Simulation summary

Formula, Symmetry, System, Functional, Remark, Result
rhombohedral BaSeSO6, R3, "(0001) biaxial strain, ε = -0.8%", HSE12s, -, "calculated direct gap Eg,dir 5.785 eV"
orthorhombic CN, Pnnm, "(010) biaxial strain, ε = -3%", HISS, -, min. optical phonon freq. at Γ (imag. as negative) 366.2 1/cm
cubic CuMgP, F-43m, -, DFT-PBEsol, without LO-TO splitting, highest phonon wavenumber at q = 0 (without LO–TO splitting) 336 1/cm
monoclinic GaIn3Y4Se2, Pm, +2.4% [010] uniaxial strain, WC, -, density of states N(E) averaged over approximately EF ± 0.2 eV 0.244 states/eV per atom